DFT results

Cs3Sb2I3Br6 (space group P3m1); r2SCAN+rVV10; density 4.50 g/cm³; decomposition energy (negative if stable) 6 meV per atom; E_coh per atom 2.75 eV atom⁻¹
antiperovskite CNi3Zn; r²SCAN; density 8.10 g/cm³; decomposition energy (negative if stable) 108 meV per atom; E_coh per atom 4.66 eV atom⁻¹; DOS at EF 0.89 per eV per atom
LiPSr (space group P6_3/mmc, hexagonal), temperature: 600, bands: hse06, carriers: electrons, doping: 19; AMSET without the carriers' screening of phonons (r2SCAN's bands fitted to HSE06's, with spin-orbit coupling); n-type Seebeck coefficient S (10¹⁹ cm⁻³, 600 K, AMSET) -418 μV K⁻¹
thallium(I) oxide (space group P4_2/mnm, tetragonal); rev-vdW-DF2; interchain Eb 66 meV/Å
BiCuS2 (space group Cmc2_1, orthorhombic); r2SCAN, of the electrons alone, at long wavelengths; index of refraction (n) 3.440; birefringence 0.254
Au3Cl6Sc (space group P-31c, trigonal); r2SCAN+rVV10; pressure dependence of the mean index of refraction d⟨n⟩/dP 64.07 10⁻³ per GPa; max. stress optical coefficient (SOC) 47.5 per TPa; max. AOFM for longitudinal acoustic waves 240.9 10⁻¹⁵ s³/kg; maximum Brillouin figure of merit n⁷p²/(ρv) 1265.7 10⁻⁹ m² s/kg
O6Sn2SrZn (space group R3, rhombohedral); HSE; calculated E_gap 4.34 eV
CsSe (space group P6_3/m, hexagonal); r²SCAN; enthalpy of formation -1.10 eV atom⁻¹